Relaxed structures from a DFT study of Na on Al's site in AlN (P63mc)

They can include metastable forms and reference structures, such as a clean host or a free molecule. Learned potentials proposed many of the starting structures, and made any amorphous part.

A periodic cell (Al79N80Na, charge -2), relaxed in HSE06:
160
Lattice="-12.4285 0 0 6.2142 -5.3817 9.9579 -1.5536 13.4542 0" pbc="T T T"
Al -9.312 7.154 0.003
Na -12.427 12.561 0.017
Al -6.214 12.565 0.008
N -7.761 -0.899 1.908
N -4.661 -0.892 1.909
N -1.56 -0.897 1.908
N -9.316 1.803 1.908
N -6.214 1.792 1.897
N -3.107 1.796 1.9
N -0.004 1.805 1.911
N -10.876 4.484 1.9
N -7.758 4.488 1.9
N -4.661 4.482 1.893
N -1.56 4.489 1.9
N -9.317 7.164 1.903
N -6.21 7.175 1.891
N -3.114 7.166 1.899
N -0.001 7.173 1.901
N -10.871 9.856 1.904
N -7.766 9.865 1.898
N -4.662 9.868 1.899
N -1.557 9.856 1.905
N -10.875 -0.897 2.243
Al -10.875 0.899 2.52
Al -7.776 0.891 2.484
Al -4.661 0.898 2.489
Al -1.546 0.893 2.485
Al -9.319 3.588 2.484
Al -6.213 3.582 2.482
Al -3.107 3.586 2.485
Al -0.003 3.589 2.489
Al -10.876 6.276 2.486
Al -7.76 6.279 2.49
Al -4.665 6.275 2.489
Al -1.555 6.28 2.486
Al -9.323 8.967 2.481
Al -6.213 8.969 2.485
Al -3.106 8.968 2.479
Al 0 8.977 2.485
Al -10.874 11.657 2.519
Al -7.77 11.663 2.487
Al -4.659 11.664 2.488
Al -1.554 11.658 2.519
N -9.277 -1.822 4.435
N -6.206 -1.792 4.387
N -3.115 -1.792 4.387
N -0.045 -1.822 4.435
N -7.767 0.898 4.393
N -4.66 0.898 4.392
N -1.554 0.899 4.395
N 1.553 0.95 4.436
N -9.319 3.599 4.384
N -6.212 3.581 4.375
N -3.105 3.587 4.383
N -0.006 3.602 4.394
N -7.76 6.279 4.385
N -4.666 6.274 4.384
N -1.554 6.279 4.383
N 1.551 6.277 4.383
N -9.318 8.961 4.376
N -6.214 8.966 4.382
N -3.112 8.961 4.375
N 0 8.967 4.393
Al 1.553 -0.898 4.871
Al -7.757 -0.9 4.991
Al -4.661 -0.901 4.983
Al -1.565 -0.9 4.991
Al -9.316 1.807 4.989
Al -6.215 1.793 4.98
Al -3.106 1.794 4.98
Al -0.005 1.807 4.99
Al -7.762 4.484 4.972
Al -4.663 4.479 4.973
Al -1.559 4.491 4.983
Al 1.556 4.488 4.981
Al -9.319 7.174 4.971
Al -6.213 7.177 5.005
Al -3.11 7.175 4.972
Al -0.001 7.175 4.979
Al -7.771 9.865 4.97
Al -4.658 9.866 4.971
Al -1.563 9.853 4.99
Al 1.562 9.853 4.99
N 1.553 -0.898 6.838
N -6.231 -3.581 6.851
N -3.089 -3.58 6.852
N 0.001 -3.599 6.888
N 3.106 -3.598 6.889
N -7.762 -0.891 6.887
N -4.66 -0.901 6.884
N -1.559 -0.891 6.887
N -6.211 1.789 6.88
N -3.108 1.791 6.878
N -0.008 1.803 6.889
N 3.114 1.798 6.886
N -7.763 4.465 6.851
N -4.662 4.463 6.851
N -1.558 4.487 6.883
N 1.556 4.487 6.882
N -9.333 7.184 6.851
N -6.213 7.176 6.896
N -3.095 7.183 6.851
N 0 7.171 6.875
Al 0.007 -1.793 7.442
Al 3.1 -1.791 7.442
Al 1.554 0.887 7.441
Al -6.215 -1.802 7.481
Al -3.105 -1.802 7.482
Al -7.766 0.899 7.473
Al -4.66 0.893 7.472
Al -1.555 0.898 7.473
Al -6.213 3.592 7.469
Al -3.115 3.589 7.481
Al 0 3.596 7.475
Al 3.115 3.593 7.482
Al -7.786 6.266 7.49
Al -4.641 6.265 7.49
Al -1.561 6.285 7.48
Al 1.56 6.286 7.479
Al -6.214 8.995 7.49
Al -3.115 8.963 7.471
Al 0 8.963 7.473
Al 3.115 8.964 7.472
N -4.661 -4.212 9.288
N -4.433 6.141 9.287
N 4.434 6.143 9.287
N -1.553 -4.483 9.371
N 1.554 -4.478 9.373
N 4.659 -4.48 9.372
N 0.006 -1.797 9.356
N 3.101 -1.791 9.357
N -6.245 -1.748 9.375
N -3.076 -1.747 9.376
N -4.661 0.894 9.372
N -1.539 0.897 9.37
N 1.546 0.881 9.354
N 4.654 0.904 9.373
N -3.081 3.535 9.374
N 3.079 3.542 9.375
N -6.214 3.579 9.368
N 0.002 3.59 9.371
N -1.513 6.284 9.374
N 1.513 6.287 9.373
Al -3.118 -3.562 9.95
Al -0.006 -3.591 9.949
Al 1.551 -0.905 9.946
Al 0.007 1.798 9.947
Al -4.635 4.479 9.947
Al -1.558 4.489 9.95
Al 4.635 4.48 9.947
Al -3.099 7.152 9.95
Al 3.099 7.154 9.949
Al -6.203 -3.561 9.951
Al 3.113 -3.587 9.95
Al -4.662 -0.905 9.951
Al -1.534 -0.888 9.954
Al 4.646 -0.884 9.954
Al -6.215 1.797 9.956
Al 3.092 1.778 9.954
Al 1.558 4.494 9.95
